Simulation summary

crystal  case  theory  remark  IAO atomic charge of hafnium in the electronic ground state [e]
o-Hf0.5Zr0.5O2(100)/a-SiO2 heterostructure  Hf atom (bonded to 6 O at 1.92 to 2.71 Å and 1 Si at 2.60 Å; 2.2 Å from the defect's centre; 1.2 Å into the orthorhombic Hf0.5Zr0.5O2 from the interface) at an O vacancy (charge -2; 0.4 Å into the orthorhombic Hf0.5Zr0.5O2 from the interface) in a stack  HSE06  one small model of the interface; the alloy is an ordered stand-in  1.28
amorphous HfO2/amorphous SiO2 heterostructure  Hf atom (bonded to 6 O at 2.03 to 2.22 Å; 4.9 Å from the defect's centre; 3.2 Å into the amorphous HfO2 from the interface) at interstitial O (charge 0; 0.7 Å into the amorphous SiO2 from the interface) in a stack  HSE06  one small model of the interface; includes a wider rearrangement of the stack; atoms move off their sites  1.63
HfO2/SiO2 on Si(001)  Hf atom (bonded to 7 O at 1.95 to 2.48 Å; 2.5 Å from the defect's centre; 4.7 Å into the amorphous HfO2 from the SiO2/HfO2 interface nearest the channel's upper face) at an O vacancy (charge +2; 4.5 Å into the amorphous HfO2 from the SiO2/HfO2 interface nearest the channel's upper face) in a stack  HSE06  one small model of the interface; includes a wider rearrangement of the stack  1.51